When a sheet of Hf3ZrSe6S2 is calculated with DFT (r2SCAN), the hole mass (harmonic mean over directions) is 0.210 m_e and the energy of mixing from Hf3ZrS8 and Hf3ZrSe8 as such sheets is -1.630 meV/atom. When ordered AlAs0.5P0.5 (Pmc2_1) is calculated with GFN1-xTB (tight binding), the energy of mixing from AlAs and AlP in the P63mc structure is -28.97 meV/atom. We ran DFT-PBEsol on the Cl(O) defect (next to 1 Pt and 2 Ru) in RuPtO4 (Cmmm) (1 of 16 replaced) and found that its lattice constant a is 6.342 Å, its lattice constant b is 6.544 Å, its lattice constant c is 3.187 Å, its mean distance from the doped site to its 3 nearest neighbours is 2.199 Å and its change in volume per atom is 4.173 %. We ran DFT-PBEsol on a sheet of HgSbS3 and found that its electron affinity is 4.9 eV. When Cs2SnCl6 (I4/mmm) is calculated with DFT-PBEsol (remark: doubtful), the hole mass (harmonic mean over directions) is 1.656 m_e. When the (001) surface of rock-salt PbTe (Fm-3m) (9.8 Å film) is calculated with DFT-PBE, the mean distance to the nearest neighbour is 3.182 Å, the distance between the film's outermost nuclei is 6.484 Å and the shortest distance between two atoms is 3.123 Å. We ran DFT-PBEsol on YNbO4(100) (P2_1) (10.2 Å slab) and found that its ionization potential is 6.8 eV. When ordered RhSi0.5Ge0.5 (Pmc2_1) is calculated with DFT (r2SCAN), the formation energy is -0.7 eV per atom.